DFT results

According to CCSD(T)//ωB97X-D3(BJ), gaseous Si(CF3)2 (name: bis(trifluoromethyl)silicon) has an AEA of 2.39 eV.

According to RPBE//rev-vdW-DF2, IrF5* dissociation to IrF4* + F* at the (211) surface of iridium (remark: this method puts whole depositions too far uphill) has a ΔrE for separately adsorbed species of -1.20 eV.

At the LAK + Boltzmann transport with a constant mean free path level, Hf2Ni in #140 (after r2SCAN structural relaxation) (remark: the same calculation in r2SCAN missed its lab check; a component's sign depends on the scattering that is assumed) shows a low-field ordinary Hall constant at 295 K for a field applied along the a direction (positive if hole-like) of 6.28 ×10⁻¹⁰ m³/C, an ordinary weak-field Hall coefficient at 295 K with the field along the c axis (negative for electron-like carriers) of 10.3 ×10⁻¹⁰ m³/C and a 295 K ordinary Hall coeff. (low field, avg. over directions, − for electrons, + for holes) of 7.61 ×10⁻¹⁰ m³/C.

At the HSE06 level, a Mg substitutional on Si in quartz (SiO2) in #154 (total magnetization (μB): 0 for q = 0, 1 for q = -1) (remark: it has rearranged away from the named sites) shows a (0/-) defect level above the top of the valence band of 2.15 eV and a (0/-) defect level below the bottom of the conduction band of 5.68 eV.